Calculated properties

Within r2SCAN+rVV10, a C atom (bonded to 3 H and C) of intact adsorbed EtCOOH on bare monoclinic ZrO2(-111) (coverage 0.75 per nm²) (remark: at best metastable, as a reacted form is lower; a bond of the surface opens) is found to have a d(C–H) of 1.09 Å, an internuclear distance of the carbon-carbon bond of 1.52 Å and a Δz above the uppermost heavy atom of the adsorbate-free surface of 2.8 Å.
Within r2SCAN+rVV10, a C atom (in C6H15O3Ti; bonded to 3 H and C; one of 4 alike) of the adsorbed product of the step O-Ti(OiPr)3* + H2O → O-Ti(OH)(OiPr)2* + iPrOH (earlier: Ti(OiPr)4 binds at O-H and loses OiPr as iPrOH) on non-crystalline Ta2O5 carrying 4.7 OH per nm² of surface (adsorbed at an areal density of 0.79/nm²) (remark: one small patch, and a learned potential made the glass; the surface is metastable, as it has a lower form; the product may have lower forms) is found to have a d(C–H) of 1.09 Å, an internuclear distance of the carbon-carbon bond of 1.52 Å and a Δz above the uppermost heavy atom of the adsorbate-free surface of 1.3 Å.
A C atom (bonded to 3 H and C) of intact adsorbed Si(nPr)(OMe)3 on clean Mo(110) (adsorbed at an areal density of 0.65/nm²) was studied in r2SCAN+rVV10 (remark: at best metastable, as a reacted form is lower), where its d(C–H) equals 1.09 Å, its internuclear distance of the carbon-carbon bond equals 1.52 Å and its Δz above the uppermost heavy atom of the adsorbate-free surface equals 6.9 Å.
A C atom (in C2H6In; bonded to 3 H and In; one of 2 alike) of reacted InMe3 (split into C2H6In (on Ge) and CH3 (on Ge)) on H/Ge(100)-(2×1) (1 ML, one H per dimer atom) (adsorbed at an areal density of 0.78/nm²) was studied in r2SCAN+rVV10 (remark: other products may be lower), where its d(C–H) equals 1.09 Å, its d(C–In) equals 2.17 Å and its Δz above the uppermost heavy atom of the adsorbate-free surface equals 3.8 Å.